Simulation summary

| Compound | Space group | Case | Theory | Remark | Ionization energy [eV] |
|---|---|---|---|---|---|
| clinopyroxene CaFeGe₂O₆(001) surface | - | 7.8 Å slab | DFT-HSE06 | doubtful: this k-mesh is coarse for a metal | 5.22 |
| monoclinic Cl₂MoO₂ | #9 | two-dimensional crystal, 2 layers thick | DFT-HSE06 | - | 8.96 |
| trigonal Ca₂SnTe₃(11-20) surface | #164 | 8.9 Å slab | DFT-HSE06 | - | 4.69 |
| Ba₃Bi₄In₂ | - | film, in (010) orientation,, thickness ≈ 7 Å, indices referred to the ordered cell, Ga substituted for the outermost In | DFT-PBEsol | - | 3.44 |